{"compound": "α-cristobalite SiO2(101) with 4.9 single silanols per nm²", "system": "band of the bend of OH bonded to Si (the higher in wavenumber of 2 such; one mode per cell) at the reacting site after the step O-H* + Hf(OiPr)4 → O-Hf(OiPr)3* + iPrOH, 1.6 nm² cell", "method": "DFT (PBEsol)", "remark": "not checked against measurements; another conformer than in r2SCAN+rVV10; the product may have lower forms", "IR intensity per cell from the dynamic dipole normal to the surface [km/mol]": 2.3}